Simulation summary

formula, system, theory, remark, per-cell infrared absorption intensity summed over x and y in the surface plane [km/mol]
"SiO2(101) (α-cristobalite, 4.9 single silanols/nm²)", "band of the O-H stretch of OH bonded to Hf (the 2nd highest in wavenumber of 3 such; one mode per cell) at the reacting site before the step Hf-O-H* + Ti(OMe)4 → Hf-O-Ti(OMe)3* + MeOH (earlier: HfCl4 binds at O-H and loses Cl as HCl, then H2O replaces the grafted group's Cl with OH, releasing HCl (three times)), computational cell 1.6 nm² in area", DFT (PBEsol), "not checked against measurements; rough, from few k-points", 140